Simulation summary

crystal  symmetry  system  method  remark  result
GeSn2N4  Pm  at 6 GPa  DFT-PBEsol  doubtful  directionally averaged hole effective mass (harmonic mean) 1.690 m_0
bismuth antimonate  P2_1/c  -4.5% biaxial strain in the (001) plane, other dimensions held  HSE06@PBE  -  calculated band gap 2.77 eV
Ga3B5N6P2  P3m1  on the lattice of Al3B5N6P2  r2SCAN+rVV10+SOC  -  calculated band gap 0.00 eV
NaY3S3TeSe  P-6  -  PET-OMat-S (machine-learned potential)  -  E_f -1.40 eV atom⁻¹